Task: estimate the Quantum ESPRESSO (PBE, charged gate) result for Cl|Si2Ge4|H with 3.6×10¹² electrons per cm².
Answer: applied gate voltage -0.0444 V and SiO₂-equivalent thickness of the total gate capacitance 1.71 nm

Task: estimate the DFT code (LDA, charged gate) result for CH3|Si1Ge1|F at +1% strain with 18×10¹² holes per cm².
Answer: applied gate voltage -0.606 V and SiO₂-equivalent thickness of the total gate capacitance 1.71 nm

Q: What does VASP (PBE, rigid bands) give for CN|Si4|Br at +2.6% strain with 20×10¹² electrons per cm²?
A: The applied gate voltage is -1.77 V and the SiO₂-equivalent thickness of the total gate capacitance is 1.80 nm.